With hybrid DFT (HSE06), we obtain for Ru2CoAgAl6 [Amm2, no. 38] (pressure: 20 GPa) a calculated electronic band gap of 0.00 eV. Calculations on Cs2AuBi [Cmcm, no. 63] ((001) in-plane biaxial strain of +3%) with TASK yield a calculated electronic band gap of 2.04 eV. As measured, unstrained PbO (massicot (β), Pbcm) has a band gap of 2.8 eV (approximate value). With LDA (VWN), we obtain for β-lead(II) oxide (uniaxial strain ε = +1.6% along [001]) a calculated electronic band gap of 2.08 eV. Calculations on Ni2HfGe2 [I4/mmm, no. 139] with rVV10 yield a calculated electronic band gap of 0.00 eV. With optB86b-vdW, we obtain for CrCo2 [Cmcm, no. 63] ((001) in-plane biaxial strain of +2%) a calculated electronic band gap of 0.00 eV. Calculations on Ni8In [I4/mmm, no. 139] (ferromagnetic) with MS-B86bl yield a calculated electronic band gap of 0.00 eV. With LC-ωPBE, we obtain for Ba2GeSe4 [P21/m, no. 11] a calculated electronic band gap of 7.23 eV. With hybrid DFT (HSE06), we obtain for Na2NiCuAs2 [P-6m2] a calculated electronic band gap of 0.00 eV. Calculations on C4H10 [P21/c] with SCC-DFTB+LJ (tight binding) yield a calculated electronic band gap of 13.11 eV. Calculations on CuAl5Se8 [F-43m] with DFT-PBEsol yield a calculated electronic band gap of 0.63 eV. With r²SCAN+D3(BJ), we obtain for C20H16 [P-1, no. 2] (pressure: 1.5 GPa) (remark: doubtful: the cell isn't fully relaxed) a calculated electronic band gap of 2.95 eV. With r²SCANh, we obtain for ZrP2O6H2 [P-3m1] (+1.6% biaxial strain in the (0001) plane, other dimensions held) a calculated electronic band gap of 5.66 eV. With vdW-DF-cx, we obtain for Sn3Zn4SeTe6 [C2/m, no. 12] a calculated electronic band gap of 0.00 eV. Calculations on CoPt4Ge3 [I4/mmm] with PBEsol+SOC yield a calculated electronic band gap of 0.00 eV. With HSE12, we obtain for Ba5SrLa2In8 [I4/mmm] a calculated electronic band gap of 0.00 eV. With DFT (r2SCAN), we obtain for Co2PtTiSi2 [P-4m2] a calculated electronic band gap of 0.00 eV. In the lab, unstrained SbSeBr (SbSI type, Pnma) shows a band gap of 1.84 eV. Calculations on antimony selenobromide [P63mc, no. 186] (lattice fixed to that of SbSeCl) with rev-vdW-DF2 yield a calculated electronic band gap of 0.75 eV. With DFT (r2SCAN), we obtain for RbAgBr3 [I4/m, no. 87] (uniaxial strain ε = +2% along [100]) a calculated electronic band gap of 0.00 eV. Calculations on Ag2PbSiO4 [I-4, no. 82] (pressure: 16 GPa) with rMGGAC yield a calculated electronic band gap of 1.66 eV. Calculations on Cs2LiSbCl6 [Fm-3m, no. 225] with r²SCANh yield a calculated electronic band gap of 3.83 eV. With hybrid DFT (HSE06), we obtain for Sc4In3N7 [I4/mmm] (I4/mmm order with 57% unlike pairs) a calculated electronic band gap of 1.43 eV. With DFT-PBEsol, we obtain for Ti4InO3 [P63/mmc, no. 194] a calculated electronic band gap of 0.00 eV. With PBEsol+SOC, we obtain for USSe [Pnma] (+1.5% uniaxial strain along [100]) a calculated electronic band gap of 0.00 eV. Calculations on Sc2CrIr9 [P4/mmm, no. 123] with vdW-DF2 yield a calculated electronic band gap of 0.00 eV.